We ran HSE06 hybrid DFT on polar orthorhombic (Pca21) ZrO2 with S on 1.56% of the anion sites (stress-free, Zr32O63S cell, single domain, axis 1 the long one and 3 along the polarization as counted from fluorite) (remark: not checked against measurements) and found that its piezoelectric coefficient e33 is -1.54 C m⁻², its piezoelectric coefficient e31 is -2.03 C m⁻², its piezoelectric coefficient e32 is -1.87 C m⁻², its piezoelectric coefficient e15 is -0.34 C m⁻² and its piezoelectric coefficient e24 is 0.66 C m⁻².
When Pca2_1 ZrO2 with 12.5 cat.% Al clustered on adjacent cation sites and compensating V_O on 3.12% of O sites (stress-free, Zr28Al4O62 cell, single domain, axis 1 the long one and 3 along the polarization as counted from fluorite) is calculated with DFT (PBEsol) (remark: not checked against measurements), the piezoelectric coefficient e33 is -2.26 C m⁻², the piezoelectric coefficient e31 is -1.65 C m⁻², the piezoelectric coefficient e32 is -2.32 C m⁻², the piezoelectric coefficient e15 is -0.14 C m⁻² and the piezoelectric coefficient e24 is 0.52 C m⁻².
When Zn and Ge co-doped wurtzite GaN (25% and 25% of cation sites, respectively) (stress-free, one quasi-random Ga24Zn12Ge12N48 cell, single domain) is calculated with DFT (PBEsol) (remark: not checked against measurements), the piezoelectric coefficient e33 is 0.66 C m⁻², the piezoelectric coefficient e31 is -0.38 C m⁻², the piezoelectric coefficient e15 is -0.27 C m⁻² and the e31,f is -0.55 C m⁻².
We ran r2SCAN meta-GGA on scandium-doped wurtzite ZnO (12.5% of the cation sites) with 6.25% compensating cation vacancies (stress-free, one quasi-random Zn39Sc6O48 cell, single domain) (remark: not checked against measurements) and found that its piezoelectric coefficient e33 is 1.57 C m⁻², its piezoelectric coefficient e31 is -0.43 C m⁻², its piezoelectric coefficient e15 is -0.34 C m⁻² and its e31,f is -1.39 C m⁻².